Computed values

At the ωB97M-V/SMD//B3LYP-D4 level, the aqueous cleavage of the Si-H bond of Si(GeH3)(SiH3)(OH)-H (a cluster model of SiGe) by HF (3 further explicit waters, etchant at 1 mol/L, associative path) (remark: this method missed its lab check) shows a Gibbs free energy of activation ΔG‡ at 25 °C for the greatest climb from the reactants or any previously reached minimum of 68.0 kJ/mol, a common logarithm of the transition-state theory (TST) rate per bond per second in 1 molar etchant at 25 °C of 0.9 and a dilute-limit log k at 25 °C (k = second-order Eyring rate constant per bond in M⁻¹ s⁻¹) of 0.9.
According to B2GP-PLYP-D3(BJ)//ωB97X-D3(BJ), the gas-phase dissociative electron attachment e⁻ + APTES → CH3CH2OSi(CH2CH2CH2)(OCH2CH3)2⁻ (rearranged) + NH2 (parent molecule: (3-aminopropyl)triethoxysilane) (remark: not checked against measurements) has a reaction threshold energy from thermochemistry at 0 K of 2.41 eV.
According to r²SCAN+rVV10//rev-vdW-DF2, the reaction MoO(OH)Cl2* → MoOCl2* + OH* on Mo/N-terminated β-Mo2N(001) (remark: this method puts whole depositions too far uphill) has a ΔE_r (each adsorbed species calculated separately) of 0.92 eV.
At the ωB97X-D3(BJ) level, gaseous SiCl2(PH3) (name: dichloro(phosphine)silicon) shows a distance between the central Si atom and a coordinating Cl atom of 2.142 Å, a d(Si–P) of 2.418 Å, a θ_Cl-Si-Cl of 100 deg and a Cl–Si–P valence angle of 86 deg.
At the LAK on r²SCAN geometries level, an O atom (bonded to 1 In and 3 Zn; 3.89 Å from the defect) at an O vacancy (charge 0; the missing O was bonded to 1 In and 3 Zn; nearest metals Zn at 1.7 Å, In at 1.9 Å, Zn at 1.9 Å, Zn at 2.2 Å and Zn at 3.0 Å) in amorphous InZnO_x (In/Zn = 1/3) (remark: such values missed their lab check; a learned potential made the glass; it may ionize in a larger cell) shows a ¹⁷O quadrupole coupling C_Q (eQV_zz/h) of 2.58 MHz.
At the ωB97X-D3(BJ) level, gaseous FeI2(CO)4⁻ (doublet, anion of: tetracarbonyldiiodoiron) shows a highest Hirshfeld-partitioned spin population at a single I center of 0.10 and a ρ_spin per CO ligand (Hirshfeld) of -0.04.
According to DFT (PBEsol), CaTiO3 with the perovskite structure ((001) film clamped to the lattice of SrRuO3, space group Pmn21, pseudocubic axes a ≤ b, single domain at 0 K and fixed strain) (remark: the same calculation in r2SCAN+rVV10 missed its lab check; the cell is polar, so this may be a frozen ferroelectric's response; r2SCAN+rVV10 overestimates undoped CaTiO3's permittivity) has an average static permittivity ⟨ε_s⟩ of 55.5, an out-of-plane static dielectric constant of 67.8, a static dielectric constant along a of 49.4, a static relative permittivity along the b axis of 49.4 and a static k value in the c direction of 67.8.
According to scalar-relativistic ωB97M-V, an isolated pair of neutral Co and In atoms (lowest electronic state found, relative to the separate atoms) (remark: not checked against measurements) has an interaction energy ΔE_int at 1.3 Å of 41.22 eV, an interaction energy ΔE_int at 1.4 Å of 26.70 eV, an interaction energy ΔE_int at 1.5 Å of 17.37 eV, an interaction energy ΔE_int at 1.6 Å of 10.93 eV, an interaction energy ΔE_int at 1.8 Å of 4.058 eV and an interaction energy ΔE_int at 2 Å of 0.803 eV.
At the RPBE ΔSCF on r²SCAN+rVV10 geometries level, a C atom (bonded to 2 H, and to 2 Ru and Al of the surface) of intact adsorbed CH2 on clean RuAl(110) (θ = 1.00 nm⁻²) (remark: not checked against measurements) shows a carbon 1s core-electron binding energy shift (ΔCEBE) from C bonded to 4 H in gaseous CH4, after addition of the work function of the surface without adsorbate of -3.07 eV.
At the r²SCAN+rVV10 level, the reaction Si-O + H2O → Si-OH + H-O of one molecule with one Si-O bond in porous organosilicate glass (SiCOH) with two methyl groups to three Si (modelled as Si27C18O45H54) (at one 1.63 Å bond picked for a low product, with the attacked Si bonded to 3 O and 1 C, and the leaving O to 2 Si at an angle of 160° to the bond) (remark: the glass is a bond-switching model) shows a zero-point contribution to the precursor-state energy (referenced to the gas-phase molecule and pristine glass) of 0.07 eV and a ΔZPE of reaction (vs. free molecule + bare glass) of 0.11 eV.
According to LAK on r²SCAN geometries, an O atom (bonded to 1 In, 1 Ga and 1 Zn; to 2 In, 1 Ga and 1 Zn without the defect; 2.87 Å from the defect) at an O vacancy holding two H (charge +2; as one H on metal and a hydroxyl; the missing O was bonded to 1 In, 1 Ga and 1 Zn; nearest metals In at 2.0 Å, Ga at 2.0 Å, Zn at 2.5 Å, Zn at 2.9 Å and Ga at 2.9 Å) in amorphous InGaZnO4 generated with a cooling rate of 3 K/ps (remark: such values missed their lab check; a learned potential made the glass; the sign means little, as η is near 1) has a ¹⁷O quadrupole coupling C_Q (eQV_zz/h) of 2.80 MHz.
According to HSE06 hybrid DFT, hydrogen at an interstitial site paired with boron at the silicon position in 4H-carborundum (most stable geometry for each charge state) (remark: not checked against measurements) has a Fermi level above E_V at which the stable charge state changes between 0 and -1, for a hydrostatic volume change of -1.5% of 3.095 eV, a Fermi level above E_V at which the stable charge state changes between 0 and -1, for a hydrostatic volume change of +1.5% of 3.056 eV, a defect level E(0/-1) − E_v, (001) biaxial strain of +2% of 2.957 eV, a thermodynamic transition level ε(0/-1) relative to the valence band maximum, uniaxial stress along [100] giving -1% strain of 3.009 eV and a thermodynamic transition level ε(0/-1) relative to the valence band maximum, uniaxial stress along [100] giving +1% strain of 3.035 eV.
At the a collision-limit estimate on PBE0-D3(BJ) level, the gas-phase reaction AuCl(PMe3) → AuCl + PMe3 (remark: not checked against measurements) shows an upper limit of log10 k∞ (k∞ in s⁻¹) at 200 °C of -15.0, an upper limit of log10 k∞ (k∞ in s⁻¹) at 300 °C of -9.3 and an upper limit of log10 k∞ (k∞ in s⁻¹) at 400 °C of -5.2.
According to r²SCAN+rVV10, Sb_6 adsorbed on F-covered α-cristobalite SiO2(101) (4.9 F/nm²) (lowest-energy non-flat-lying structure) has a min. d(Sb–Sb), intracluster of 2.85 Å, a closest contact with a surface F atom of 3.38 Å, a Bader charge transfer from the cluster to the support (positive when the cluster loses electrons) of 0.09 e, a net Hirshfeld spin moment of the cluster of 0.0 μ_B and a cluster adhesion energy referenced to the unrelaxed gas-phase cluster in its supported shape (positive means bound) of 0.55 eV.
At the a mean-field microkinetic model on optB88-vdW//rev-vdW-DF2 (worse than guessing on published processes) level, thermal RhSi ALD (first pulse: Rh(C5H5)(CO)2, second pulse: SiH2I2, substrate: Si-terminated RhSi(011), prototype: MnP, axes: b < a < c) (doses: 10 Pa for 2 s then 100 Pa for 10 s, with 5 s purges) (remark: this model missed its lab check; the model has no sink for the precursor's carbon, so any that stays limits growth; some by-products' volatility is assumed) shows a lower limit of the ALD temperature window (scanned from 50 to 400 °C) of 350 °C.
At the PBEsol on r²SCAN+rVV10 geometries level, a RuAl(110)/Pca2_1-ZrO2(001)/RuAl(110) heterostructure under short-circuit boundary conditions (8-cation-layer monodomain film, abrupt interfaces, CsCl-type RuAl electrodes strained to match, cubic fluorite as the polarization reference) (remark: the same calculation in HSE06 missed its lab check) shows an n-type SBH (polarization away from the interface) of 1.34 eV, an electron barrier height for polarization directed toward the interface of 1.51 eV, a φ_Bp at the interface where P points from the electrode into the film of 2.50 eV and a hole barrier height for polarization directed toward the interface of 2.33 eV.